Computed values

1. monoclinic CdSbP (#5), (100) slab, 4.4 Å film: MS0 (remark: doubtful: it includes the strain energy of another functional's geometry) surface energy σ 0.41 J m-2
2. orthorhombic Sr4Ga3Ge (#25), La-on-Sr substitution (next to 5 Ga and 2 Ge), 1 in 16: r2SCAN+SOC (remark: doubtful: it includes the strain energy of another functional's geometry) energy of substitution -0.33 eV
3. orthorhombic Fr2MgS2 (#72), Te-on-S substitution, 1 in 12: PBEsol calculated largest energy gap near the Fermi level 2.118 eV, calculated electronic gap between occupied and empty levels 2.118 eV
4. tetragonal BaSnTi2O6 (#99), Cl-on-O substitution (site 4 of 4), 1 in 24: PBEsol (remark: doubtful: the moment doesn't fit the electron count, so bands are partly filled on this k-mesh) calculated largest energy gap near the Fermi level 1.234 eV, calculated electronic gap between occupied and empty levels 0.000 eV